DFT results

- CsAs4O6F [#5]: HSE06+D3 volume 19.9 Å³/atom